DFT results

BST 50/50 (BaSrTi<sub>2</sub>O<sub>6</sub>) (space group Pm), +2.4% biaxial strain in the (001) plane by GGA-PBE (remark: doubtful) -> directionally averaged hole effective mass (harmonic mean) 1.253 m0
AlB3N2P2 (space group P-6m2) by vdW-DF-cx -> directionally averaged hole effective mass (harmonic mean) 0.215 m0
CsH<sub>4</sub>LiO<sub>5</sub>S (space group Cm) by r2SCAN+rVV10 (remark: doubtful) -> directionally averaged hole effective mass (harmonic mean) 3.173 m0
Mg<sub>4</sub>SeTe<sub>3</sub> (space group P-43m) by r²SCAN -> directionally averaged hole effective mass (harmonic mean) 0.482 m0
vacancy-ordered double perovskite rubidium hexabromostannate(IV) by GGA-PBEsol (remark: doubtful) -> directionally averaged hole effective mass (harmonic mean) 1.054 m0
O<sub>4</sub>SiSn (space group Pmma), at 3 GPa by GGA-PBE (remark: doubtful) -> directionally averaged hole effective mass (harmonic mean) 1.560 m0
InYbAl2O6 (space group P-3m1), at 10 GPa by GGA-PBEsol (remark: 4f levels left out) -> directionally averaged hole effective mass (harmonic mean) 1.532 m0
MgZnO2 (space group Cm), +1.5% uniaxial strain along [010] by r2SCAN+rVV10 (remark: doubtful) -> directionally averaged hole effective mass (harmonic mean) 1.074 m0
Ga3Al3NAs5 (space group Pmm2), -1.6% biaxial strain in the (001) plane by GGA-PBE -> directionally averaged hole effective mass (harmonic mean) 0.138 m0, elastic strain energy 4.176 meV atom⁻¹, direction-averaged in-plane stress σ<sub>ip</sub> (positive for tension) -1.992 GPa
Na4Br3Cl (space group Pm-3m), +2% biaxial strain in the (001) plane by GGA-PBEsol -> directionally averaged hole effective mass (harmonic mean) 1.036 m0, elastic strain energy 2.172 meV atom⁻¹, direction-averaged in-plane stress σ<sub>ip</sub> (positive for tension) 0.947 GPa
In<sub>4</sub>S<sub>2</sub>SeTe, 2D form, +2% uniaxial strain in its plane, at right angles to a shortest lattice vector by optB86b-vdW -> directionally averaged hole effective mass (harmonic mean) 0.271 m0
CuF<sub>4</sub>Na<sub>2</sub> (space group P2<sub>1</sub>/c), +3% uniaxial strain along [010] by GGA-PBE (remark: doubtful) -> directionally averaged hole effective mass (harmonic mean) 8.734 m0
calcium metaniobate (CaNb<sub>2</sub>O<sub>6</sub>) (space group Fm-3m) by LDA (remark: doubtful) -> directionally averaged hole effective mass (harmonic mean) 1.474 m0
Ba2SnGeTe4, sheet by GLLB-SC -> directionally averaged hole effective mass (harmonic mean) 0.331 m0
Ga<sub>3</sub>InO<sub>6</sub> (space group R3) by GLLB-SC (remark: doubtful) -> directionally averaged hole effective mass (harmonic mean) 1.763 m0
AsGa<sub>5</sub>P<sub>4</sub> (space group Imm2) by GGA-PBE -> directionally averaged hole effective mass (harmonic mean) 0.176 m0